Simulation summary

r²SCAN+rVV10 predicts that P4/mbm Ta3B2(100) on Fm-3m TiN(100), fit 2 has an ideal work of separation (W_sep) of 2.88 J m⁻², a minimum interfacial distance of 2.08 Å and a contact potential difference Φ(film) − Φ(substrate) of 1.38 eV.
r²SCAN+rVV10 gives InSb(100) [F-43m] grown on BaAgSb(10-10) [P63/mmc], coincidence cell 2 an ideal work of separation (W_sep) of 0.798 J m⁻² and a minimum interfacial distance of 2.84 Å.